Calculated properties

compound  symmetry  method  result  lab value
orthorhombic Ag₂BaSiTe₄  I222  r2SCAN  ρ_calc 5.68 g/cm³; E_coh 3.33 eV per atom  -
trigonal Ni₂B₆O₁₁  P3₁21  r²SCAN+U  ρ_calc 4.07 g/cm³; signed distance to the hull of all other phases (positive above) 18 meV per atom  -
tetragonal Li₂YScO₄  I4̄m2  r2SCAN  ρ_calc 3.83 g/cm³; signed distance to the hull of all other phases (positive above) 24 meV per atom  -
defect stannite HgIn₂Te₄  -  r²SCAN+rVV10  ρ_calc 6.38 g/cm³; signed distance to the hull of all other phases (positive above) -16 meV per atom; E_coh 2.67 eV per atom  HgIn2Te4 (phase not stated): density 6.3 g/cm³ (defect chalcopyrite structure uncertain)